DFT (PBEsol) predicts that Al2FeZr6 (space group P-62m, No. 189) has a magnetic moment of 0.00 μB/atom. DFT (r2SCAN) predicts that CsCl-type ScSb has a magnetic moment of 0.00 μB/atom. DFT (r2SCAN) gives ThW2Si2C (space group P4/mmm) a magnetic moment of 0.00 μB/atom. DFT (r2SCAN) predicts that ScGaN2 (space group Pna21) has a magnetic moment of 0.00 μB/atom. hybrid DFT (HSE06) predicts that InMgCuTe3 (space group C2221, No. 20) has a magnetic moment of 0.00 μB/atom. DFT (r2SCAN) predicts that Cu4KSe3 (space group P4/mmm, No. 123) has a magnetic moment of 0.00 μB/atom. r2SCAN+rVV10 gives Hg3MgS4 (space group P-43m, No. 215) a magnetic moment of 0.00 μB/atom. hybrid DFT (HSE06) predicts that HfSr2O4 (space group Pbam, No. 55) has a magnetic moment of 0.00 μB/atom. r2SCAN+rVV10 gives Pt2KTe3 (space group R-3m, No. 166) a magnetic moment of 0.00 μB/atom. DFT (r2SCAN) gives CrTiAs2 (space group P-3m1, No. 164) a magnetic moment of 0.00 μB/atom. DFT (r2SCAN) gives Ni6Zn5Ga (space group P2/m) a magnetic moment of 0.00 μB/atom. HSEsol predicts that Al7InCd8Sb8Te8 (space group P1, No. 1) has a magnetic moment of 0.00 μB/atom. r2SCAN+rVV10 predicts that Nd2RhGe3 (space group Pmm2) (remark: 4f moments left out) has a magnetic moment of 0.00 μB/atom. DFT (r2SCAN) gives Ca2GeN2 (space group P42/mbc, No. 135) a magnetic moment of 0.00 μB/atom. r2SCAN+U predicts that CoCu7Sr16O28 (space group P1, No. 1) (remark: the magnetic order is undecided) has a magnetic moment of 0.04 μB/atom. DFT (r2SCAN) gives Zr2PTe (space group R3m, No. 160) a magnetic moment of 0.00 μB/atom. DFT (r2SCAN) predicts that PdTh2 (space group I4/mcm, No. 140) has a magnetic moment of 0.00 μB/atom. optB86b-vdW gives TaOI2 (space group C2/m, No. 12) a magnetic moment of 0.00 μB/atom. r2SCAN+D4 gives LiSbO2 (space group C2/c) a magnetic moment of 0.00 μB/atom. DFT (r2SCAN) predicts that CoGa7Al24N32 (space group Cm) (remark: the magnetic order is undecided) has a magnetic moment of 0.06 μB/atom. r2SCAN+rVV10 gives SnMgAsP (space group I212121, No. 24) a magnetic moment of 0.00 μB/atom. r2SCANh predicts that GaTi2N MAX phase has a magnetic moment of 0.00 μB/atom. DFT (r2SCAN) predicts that Sn3La6O2 (space group Cmmm, No. 65) (remark: the magnetic order is undecided) has a magnetic moment of 0.26 μB/atom. r2SCAN+rVV10 gives Ba3BiAs4 (space group Immm) a magnetic moment of 0.00 μB/atom.